Computed values

With PBEsol ΔSCF on HSE06 geometries, we obtain for a Si atom (bonded to 3 O at 1.62 to 1.65 Å and 1 Si at 2.33 Å; 1.5 Å from the defect's centre; 1.7 Å into the amorphous SiO2 from the interface) at an O vacancy (charge 0; 2.5 Å into the amorphous SiO2 from the interface) in a stack of SiO2 on Si(111) (remark: atoms' shifts narrowly missed their lab check; one small model of the interface; the frozen core made Si's shifts 12% too large in test molecules; includes this model's interface dipole) a Si 2p BE shift (zero at the mean line inside defect-free Si) of 2.47 eV, a Si 2p binding energy shift due to initial-state effects, relative to the line averaged over the silicon interior before the defect is introduced of 0.96 eV and a final-state relaxation part of the Si 2p chemical shift vs. the average line inside defect-free silicon of 1.51 eV. With r²SCAN ΔSCF on HSE06 geometries, we obtain for a Si atom (bonded to 4 C at 1.81 to 1.90 Å; bonded to the added C; 5.8 Å into the 4H-SiC from the interface at the Si face (0001) of 4H-SiC) at interstitial C (charge -2; 6.6 Å into the 4H-SiC from the interface at the Si face (0001) of 4H-SiC) in a stack of SiO2/4H-SiC stack with (0001) and (000-1) interfaces (remark: atoms' shifts narrowly missed their lab check; one small model of the interface; the frozen core made Si's shifts 12% too large in test molecules) a Si 2p XPS chemical shift from the mean binding energy in the defect-free 4H-SiC interior of -1.09 eV.